intermetallic Zr₃Ag₃Au₂ (Pmm2, #25) was studied in AM05 (remark: doubtful: it includes the strain energy of another functional's geometry), where its enthalpy of formation equals -0.16 eV per atom.
Ge₂Ga₂Te₅ (P3̄m1, #164) (lattice parameters set to Ge₂Sb₂Te₅ values) was studied in GGA-PBEsol (remark: doubtful), where its DOS within ~0.2 eV of EF equals 0.411 states/eV per atom.
Within EAM (force field), W2Mo (P-3m1) (remark: without LO-TO splitting) is found to have a highest optical phonon frequency at Γ of 244 cm-1.
Al₆AsP₂Sb₃ (Cm, #8) ([001] axis strained uniaxially by -1.6%) was studied in optB88-vdW (remark: doubtful: it includes the strain energy of another functional's geometry), where its energy difference ΔE with respect to the unstrained lattice equals 2.012 meV/atom.